Simulation summary

formula & symmetry & theory & result & observed \\
\hline
PbSe$_{3}$ & P2$_{1}$/m & HSE & calculated min. direct gap 1.08 eV & - \\
Hg$_{2}$ZnSe$_{3}$ & Imm2 & HSE & calculated min. direct gap 0.47 eV; bandgap calculated with spin–orbit coupling (SOC) 0.37 eV & - \\
BaPH & R3m & HSE06+D3 & calculated min. direct gap 1.87 eV; mass density 4.01 g/cm³; energy above the lowest-energy combination of other phases -49 meV per atom & - \\
RbY(SeO$_{4}$)$_{2}$ & P$\bar{3}$m1 & HSE & calculated min. direct gap 6.17 eV; bandgap calculated with spin–orbit coupling (SOC) 6.10 eV & - \\
Lu$_{2}$MgTe$_{4}$ & Fd$\bar{3}$m & HSE & calculated min. direct gap 1.39 eV; bandgap calculated with spin–orbit coupling (SOC) 1.06 eV & - \\
Mg$_{2}$ZrO$_{4}$ & C2/m & r2SCANh & calculated min. direct gap 5.36 eV; bandgap calculated with spin–orbit coupling (SOC) 5.36 eV; mass density 3.77 g/cm³; energy above the lowest-energy combination of other phases 99 meV per atom & - \\
BaGd$_{2}$S$_{4}$ & Pnma & HSE & calculated min. direct gap 2.66 eV; bandgap calculated with spin–orbit coupling (SOC) 2.65 eV & - \\
LiBiO3 & Pccn & r2SCANh & calculated min. direct gap 1.53 eV; bandgap calculated with spin–orbit coupling (SOC) 1.57 eV; mass density 7.58 g/cm³; energy above the lowest-energy combination of other phases 2 meV per atom & optical gap 1.63 eV (diffuse reflectance), optical gap 1.8 eV (diffuse reflectance) \\
C4N6 & Cmce & HSE & calculated min. direct gap 3.00 eV & - \\
Sc$_{2}$TeS$_{2}$ & P$\bar{3}$m1 & HSE06+D3 & calculated min. direct gap 2.01 eV; bandgap calculated with spin–orbit coupling (SOC) 1.51 eV; mass density 4.31 g/cm³; energy above the lowest-energy combination of other phases 96 meV per atom & - \\
BaSr3O4 & Pm-3m & HSE & calculated min. direct gap 3.93 eV; bandgap calculated with spin–orbit coupling (SOC) 3.81 eV & - \\
AgGaAl$_{4}$S$_{8}$ & F$\bar{4}$3m & HSE & calculated min. direct gap 1.23 eV & - \\
Na$_{2}$GeS$_{3}$ & P$\bar{1}$ & HSE & calculated min. direct gap 3.49 eV & - \\
Ag$_{2}$HgGeTe$_{3}$S & Cm & HSE & calculated min. direct gap 0.75 eV & - \\
Hg$_{2}$CdTe$_{2}$Se & Cmc2$_{1}$ & HSE06+D3 & calculated min. direct gap 0.56 eV; mass density 7.44 g/cm³; energy above the lowest-energy combination of other phases 35 meV per atom & - \\
Rb$_{2}$AuI$_{4}$ & P4/mmm & HSE & calculated min. direct gap 1.04 eV & - \\